Crystal; System; Functional; Remark; Adsorbate-induced VL shift vs. the surface before adsorption [eV]
dried amorphous SiO2, with strained, exposed Si and 1.4 free OH per nm²; intact adsorbed (benzene)(1,3-cyclohexadiene)ruthenium, coverage 0.69 per nm²; r2SCAN on r2SCAN+rVV10 geometries; "one small patch, and a learned potential made the glass; the surface is metastable, as it has a lower form"; -2.06
a-HfO2 with OH coverage of 6.7 nm⁻²; intact adsorbed SiCl2, coverage = 0.84/nm2; r2SCAN on r2SCAN+rVV10 geometries; "one small patch, and a learned potential made the glass; a bond of the surface opens"; 1.16